Calculated properties

- amorphous InGaZnO4 of low density (4.75 g/cm³), O atom (neighbours Ga at 1.83 Å (which has 4 O), Zn at 1.98 Å (4 O), In at 2.18 Å (3 O); 3.72 Å from the defect) at an O vacancy (charge 0; the missing O was bonded to 3 In; nearest metals In at 1.9 Å, In at 2.0 Å, In at 3.0 Å, Zn at 3.3 Å and In at 3.6 Å): HSE06 ΔSCF on r²SCAN geometries (remark: not checked against measurements; a learned potential made the glass) ΔBE(O 1s) relative to the O mean in the defect-free film -0.58 eV